Calculated properties

Li2MnBr2Cl2 [Cmmm], 1 + 1 superlattice by SevenNet-l3i5 (machine-learned potential) → incompressibility 20 GPa
Ti2Pd2SiGe [Pmc21], superlattice, 4/4 stacking by r²SCAN → calculated density 7.510 g/cm³, mean nearest-neighbour distance 2.497 Å, lattice constant a 3.802 Å, b 14.95 Å, lattice constant c 6.368 Å, average distance d_avg from Si to the 9 nearest atoms 2.581 Å
ZrNbMo2Si2 [Pmn21] by r²SCAN → average DOS within approximately ±0.4 eV of the Fermi level 0.560 states/eV per atom
Ni2SnTe2, ultrathin sheet, bilayer, 180° twist, Te on top of Sn by r2SCAN+D3(BJ) → lattice constant a 3.831 Å, mean nearest-neighbour distance 2.544 Å, z_max − z_min of the atomic positions 13.19 Å, spacing d between monolayer centers in the bilayer 8.002 Å
Ni2Pd2Si [Cmmm], superlattice, 3/3 stacking by r²SCAN → average distance d_avg from Ni to the 2 nearest atoms 2.307 Å
Ni4Si [Cmmm] by PBEsol → atomic volume 11.4 A^3/atom
Cd4MgHgSe4Te2 [Pmm2], superlattice, 1/1 stacking by PBEsol (remark: doubtful: the gap is so narrow that the bands may be inverted) → average electron effective mass 0.04 m_e
NiO [P42/mmc] by MACE-MPA-0 (machine-learned potential) → incompressibility 82 GPa [experiment: NiO (NaCl type, Fm-3m): bulk modulus 196 GPa]
CaCdO2 [P4/nmm], superlattice, 2/2 stacking by SevenNet-0 (machine-learned potential) → atomic volume 13.9 A^3/atom
Sc3ZnN [Pm-3m] by PET-MAD-S 1.6 (machine-learned potential) → longitudinal wave velocity of the polycrystalline aggregate 7.453 km/s, isotropic aggregate VS 4.540 km/s, Debye temperature from elastic constants 584.0 K
NbMoAs4 [P2/m], superlattice, 1/1 stacking by r²SCAN → atomic volume 17.6 A^3/atom
TaCoNiAl [F-43m], superlattice, 1/1 stacking by r²SCAN → atomic volume 12.9 A^3/atom
Nb2Ni3 [P4/nmm] by MACE-MPA-0 (machine-learned potential) → atomic volume 13.9 A^3/atom
PtAg3 [Pm-3m] by r²SCAN → R at 589 nm 60.65 %, index of refraction at 589 nm 1.841, 589 nm extinction coefficient 3.262, 193 nm extinction coefficient 1.339
Pt2Mg3Ag3 [R-3m], 1 + 1 superlattice by EAM (force field) → atomic volume 17.7 A^3/atom
InGaV2O8 [P-1], 2 + 2 superlattice by BEEF-vdW → atomic volume 11.3 A^3/atom
Na2ZnFeF6 [C2/m], 1 + 1 superlattice by B3PW91 → net spin moment 0.40 Bohr magnetons per atom
V4AlInC2 [P-6m2], 1 + 1 superlattice by PBEsol → theoretical energy band gap 0.00 eV
SrNiCuAu [Pm], superlattice, 1/1 stacking by vdW-DF (remark: doubtful: the average over energy may be far from the value at the Fermi level itself, and can even change the other way) → average DOS within approximately ±0.4 eV of the Fermi level 0.540 states/eV per atom
Sr2AgPdAu8 [P-6m2], 2 + 2 superlattice by r²SCAN → average DOS within approximately ±0.4 eV of the Fermi level 0.336 states/eV per atom
AgHfZrPd [P4mm] by LDA → theoretical energy band gap 0.00 eV
CuCNSe [R3m] by PBEsol → formation energy from the elements 0.30 eV atom⁻¹
C11b Cr2Al [I4/mmm] by PET-OMat-S (machine-learned potential) → stiffness matrix element C44 95.59 GPa, Poisson's ratio (Voigt–Reuss–Hill average) 0.142, longitudinal wave velocity of the polycrystalline aggregate 6.514 km/s, isotropic aggregate VS 4.206 km/s, Debye temperature from elastic constants 586.6 K
ZrTa3Al2 [Fmm2] by PBEsol → atomic volume 17.6 A^3/atom